First-principles data

| Compound | Case | Theory | Remark | E<sub>seg</sub> vs. mid-film position (negative = favourable) [eV per Gd] |
|---|---|---|---|---|
| slab model of the orthorhombic Pca21 Hf<sub>0.5</sub>Zr<sub>0.5</sub>O<sub>2</sub> (100) surface (free-standing, 6 cation layers) | polar axis c, Hf and Zr in alternate planes, 1×2 cell, bare, doped with 2 Gd for Hf and 1 O vacancy per 51 Å² cell, dopants in the outermost cation layer at the face with the lower vacuum level before doping | LDA on r2SCAN+rVV10 geometries | the same calculation in r2SCAN+rVV10 missed its lab check; the doped film is only metastable; the doped film is only metastable with the dopants in the middle | -0.610 |
| slab model of the orthorhombic Pca21 ZrO<sub>2</sub> (100) surface (free-standing, 6 cation layers) | polar axis along c, 1×2 supercell, clean surfaces, 2 Gd substituting for Zr in the second cation layer, 1 O vacancy, both per 51 Å² supercell | LDA on r2SCAN+rVV10 geometries | the same calculation in r2SCAN+rVV10 missed its lab check; the doped film is only metastable; the doped film is only metastable with the dopants in the middle | -0.182 |
| slab model of the orthorhombic Pca21 HfO<sub>2</sub> (100) surface (free-standing, 6 cation layers) | polar c direction, nothing adsorbed, each 51 Å² 1×2 cell with 1 O vacancy and 2 Gd in place of Hf, Gd in the top cation plane | LDA on r2SCAN+rVV10 geometries | the same calculation in r2SCAN+rVV10 missed its lab check; the doped film is only metastable; the doped film is only metastable with the dopants in the middle | -0.735 |